Computed values

Task: estimate the r2SCAN meta-GGA result for a Zn atom (neighbours O at 1.95, 1.98, 1.98 and 1.98 Å; nearest metal Zn at 2.96 Å; 3.92 Å from the defect) at an O vacancy (charge +1; the missing O was bonded to 2 Ga and 1 Zn; nearest metals Ga at 1.7 Å, Ga at 1.8 Å, Zn at 2.1 Å, Zn at 3.1 Å and Ga at 3.3 Å) in amorphous Ga-Zn-O with Ga:Zn = 2:1 (remark: not checked against measurements; a learned potential made the glass; the isotropic part lacks core polarization; this form is never the stable one in HSE06).
Answer: Fermi contact term a_iso for ⁶⁷Zn 20.8 MHz, smallest-magnitude ⁶⁷Zn A-tensor principal component 19.8 MHz, zinc-67 principal hyperfine parameter A of intermediate magnitude 20.1 MHz and largest-magnitude principal component of the zinc-67 hyperfine interaction 22.6 MHz

Q: What does r2SCAN meta-GGA give for a Zn atom (neighbours O at 1.90, 1.92 and 1.95 Å; nearest metal Ga at 2.88 Å; 1.6 Å from the defect) at an O vacancy with one H 3.8 Å away (charge 0; as H on metal; the missing O was bonded to 2 In and 1 Zn; the metals nearest to the vacant site are Zn at 1.6 Å, Ga at 1.8 Å, Zn at 2.2 Å, Zn at 3.1 Å and In at 3.1 Å) in amorphous phase of In-Ga-Zn-O with 2:1:2 cation stoichiometry (remark: not checked against measurements; a learned potential made the glass; the isotropic part lacks core polarization; this form is never the stable one in HSE06)?
A: The Fermi contact term a_iso for ⁶⁷Zn is 94.0 MHz, the smallest-magnitude ⁶⁷Zn A-tensor principal component is 84.0 MHz, the zinc-67 principal hyperfine parameter A of intermediate magnitude is 87.0 MHz and the largest-magnitude principal component of the zinc-67 hyperfine interaction is 113 MHz.